First-principles data

| compound | space group | case | method | remark | average in-plane normal stress (+ tensile, − compressive) [GPa] |
|---|---|---|---|---|---|
| PtCuSn2 | Pnnm, no. 58 | ε_biax = +1.5% in the (001) plane | DFT-PBE | doubtful | 1.830 |
| TiWTe8 | P422 | +1.2% biaxial strain in the (001) plane | DFT-PBEsol | - | 1.192 |
| Cd4ZnTe5 | Imm2, no. 44 | (001) biaxial strain, ε∥ = -3%, ε⊥ = 0 | DFT-r2SCAN | - | -3.116 |
| KCu2TaSe4 | Ama2, no. 40 | ε_biax = +2% in the (010) plane | DFT-PBEsol | doubtful | 1.023 |
| In6Sn | C2/m | +0.75% biaxial strain in the (001) plane | DFT-PBEsol | - | 0.623 |
| RhNiCu | I4mm, no. 107 | (001) biaxial strain, ε∥ = +2%, ε⊥ = 0 | DFT-PBE | doubtful | 7.234 |
| Mo4SeTe7 | P3m1, no. 156 | ε_biax = +1.5% in the (0001) plane | rev-vdW-DF2 | - | 2.232 |
| Ni2B | I4/mcm, no. 140 | ε_biax = +2% in the (100) plane | DFT-PBE | doubtful | 7.395 |
| Zn2HfSnO6 | R3, no. 146 | ε_biax = -2% in the (0001) plane | DFT-PBEsol | doubtful | -6.853 |
| Hf3ZrSi4S4 | I4mm | +0.8% biaxial strain in the (100) plane | DFT-PBE | - | 2.177 |
| In2SbBi | P4mm | +1.2% biaxial strain in the (110) plane | PBE+D3(BJ) | - | 0.789 |
| CoPdCu | P-3m1, no. 164 | ε_biax = -1.5% in the (0001) plane | DFT-PBEsol | doubtful | -6.210 |